| Compound | Space group | System | Theory | Remark | Total-energy difference E − E(ordered Cm) [meV atom⁻¹] |
|---|---|---|---|---|---|
| Pt3Se2Te4 | C2/m | C2/m order with 50% unlike pairs | optB88-vdW | doubtful: it includes the strain energy of another functional's geometry | 0.359 |
| tetragonal Sn5Ge3O8 | P4mm | P4mm chemical order, 17% hetero-pairs | optB86b-vdW | doubtful: it includes the strain energy of another functional's geometry | -0.970 |